Compound, System, Theory, Remark, Result
"I atom transfer from adsorbed AlFI2 to the Al-terminated Al3Ti(110) surface, leaving AlFI*", -, optB88-vdW//rev-vdW-DF2, the same calculation in rev-vdW-DF2 missed its lab check, "forward activation barrier from the adsorbed reactant 0.18 eV; apparent activation barrier, referenced to the gas-phase reactant -2.20 eV"
SiCl3CH3* → SiCl2CH3* + Cl* on Ru/Si-terminated RuSi(110) with the CsCl structure, -, optB88-vdW//rev-vdW-DF2, the same calculation in rev-vdW-DF2 missed its lab check; DFT didn't follow the whole path, "forward activation barrier from the adsorbed reactant 0.71 eV; apparent activation barrier, referenced to the gas-phase reactant 0.18 eV"
the reaction Ni(cyclo[CCHCHCHCH])(NO)* → Ni(NO)* + cyclo[CCHCHCHCH]* on Al/Ni-terminated NiAl(110), -, RPBE//rev-vdW-DF2, "the barrier may be too low, as DFT didn't follow the whole path; DFT didn't follow the whole path", forward activation barrier from the adsorbed reactant 1.60 eV
reaction SiH2N(CH3)2* → SiHN(CH3)2* + H* on Si-terminated ZrSi2(021) (axes c < a < b), -, r²SCAN+rVV10//rev-vdW-DF2, the same calculation in rev-vdW-DF2 missed its lab check, forward activation barrier from the adsorbed reactant 0.47 eV
CHOH* → HCO* + H* on Co/Si-terminated CoSi(100), -, optB88-vdW//rev-vdW-DF2, the same calculation in rev-vdW-DF2 missed its lab check, forward activation barrier from the adsorbed reactant 0.45 eV
cyclo[CCCH(O)CHCHCH](ads) → CHCHCHCCCHO(ads) on Ir(211), -, rev-vdW-DF2, this method missed its lab check, forward activation barrier from the adsorbed reactant 0.84 eV
the reaction Ta(N(CH3)2)2N* → Ta(N(CH3)2)N* + N(CH3)2* on N-terminated ε-TaN(10-11), -, RPBE//rev-vdW-DF2, -, forward activation barrier from the adsorbed reactant 0.97 eV
"*SiH3 → *SiH2 + *H on t-MoSi2(112) (tetragonal phase, Si-terminated)", -, RPBE//rev-vdW-DF2, the saddle has no imaginary mode on a rigid slab, forward activation barrier from the adsorbed reactant 0.49 eV
"*SiF2I → *SiFI + *F on t-WSi2(112) (tetragonal phase, Si-terminated)", -, r²SCAN+rVV10//rev-vdW-DF2, the same calculation in rev-vdW-DF2 missed its lab check, forward activation barrier from the adsorbed reactant 0.38 eV
the reaction Nb(CH3O)5* → Nb(CH3O)4* + CH3O* on Si-terminated NbSi2(10-12), -, RPBE//rev-vdW-DF2, the saddle has no imaginary mode on a rigid slab; the top lies below the separated reactants or products, "forward activation barrier from the adsorbed reactant -0.05 eV; apparent activation barrier, referenced to the gas-phase reactant -0.13 eV"
the reaction CCHC* → CHC* + C* on Ni(111), -, optB88-vdW//rev-vdW-DF2, the same calculation in rev-vdW-DF2 missed its lab check, forward activation barrier from the adsorbed reactant 1.28 eV
"H-transfer step from adsorbed CH2CO to the Ru(10-11) surface, CH2CO* → CHCO* + H*", -, optB88-vdW//rev-vdW-DF2, the same calculation in rev-vdW-DF2 missed its lab check, "forward activation barrier from the adsorbed reactant 0.63 eV; apparent activation barrier, referenced to the gas-phase reactant -1.86 eV"
CCO* dissociation to C2* + O* on O/Mo(110) with an initial coverage of 10.7 O atoms/nm², 1.12 nm² surface supercell, rev-vdW-DF2, "this method missed its lab check on clean surfaces' barriers; the layer has a lower arrangement that the search missed; the barrier may be too high, as the path starts above the reactants' lowest state; the layer rearranges into a higher form than its reference, and a lower one may exist", "forward activation barrier from the adsorbed reactant 2.16 eV; coverage-induced shift of the transition-state energy from its clean-surface value, both relative to the gas phase 1.87 eV"
CNH* → CN* + H* on the Mo/N-terminated β-Mo2N(001) surface, -, RPBE//rev-vdW-DF2, the program warned about an electronic state, forward activation barrier from the adsorbed reactant 0.85 eV
the reaction CH3C(CH3)OH* → CH3C(CH3)O* + H* on Rh(111), -, RPBE//rev-vdW-DF2, -, forward activation barrier from the adsorbed reactant 0.78 eV
reaction CoCp(CO)2* → Co(cyclo[CCHCHCHCH])(CO)2* + H* on Si-terminated CoSi2(111), -, rev-vdW-DF2, this method missed its lab check, "forward activation barrier from the adsorbed reactant 0.79 eV; apparent activation barrier, referenced to the gas-phase reactant -0.53 eV"
the reaction Ni(CO)* → Ni* + CO* on Ni/Si-terminated NiSi(111), -, optB88-vdW//rev-vdW-DF2, the same calculation in rev-vdW-DF2 missed its lab check, forward activation barrier from the adsorbed reactant 1.30 eV
"decomposition SiCl2I* → SiClI* + Cl* over Si-terminated IrSi(011), indexed with b < a < c", -, optB88-vdW//rev-vdW-DF2, the same calculation in rev-vdW-DF2 missed its lab check, forward activation barrier from the adsorbed reactant 0.12 eV
reaction Ir(cod)* → Ir(cyclo[CH2CH2CHCHCH2CHCHCH])* + H* on Al/Ir-terminated IrAl(110), "cod: 1,5-cyclooctadiene", RPBE//rev-vdW-DF2, -, forward activation barrier from the adsorbed reactant 1.33 eV
*CH2OH → *CHOH + *H on C54-TiSi2(111) (Si-terminated), -, rev-vdW-DF2, this method missed its lab check, forward activation barrier from the adsorbed reactant 0.86 eV
Al(C2H5)Cl2* → AlCl2* + C2H5* on the Al-terminated γ-TiAl (110) surface, -, RPBE//rev-vdW-DF2, "only an estimate, as no saddle converged", "forward activation barrier from the adsorbed reactant 0.46 eV; apparent activation barrier, referenced to the gas-phase reactant -0.50 eV"
reaction Ti(CH3NCH2)(N(CH3)2)3* → Ti(N(CH3)2)3* + CH3NCH2* on Si-terminated TiSi(210) (axes b < c < a), -, rev-vdW-DF2, "this method missed its lab check; the barrier may be too low, as DFT didn't follow the whole path", forward activation barrier from the adsorbed reactant 0.58 eV
"decomposition CH2OH* → HCHO* + H* over Si-terminated PtSi(011), indexed with b < a < c", -, RPBE//rev-vdW-DF2, -, forward activation barrier from the adsorbed reactant 0.99 eV
the reaction Ti(N(CH3)2)2(NH3)Cl2* → Ti(N(CH3)2)2Cl2* + NH3* on N/Ti-terminated TiN(100), -, rev-vdW-DF2, this method missed its lab check, forward activation barrier from the adsorbed reactant 1.24 eV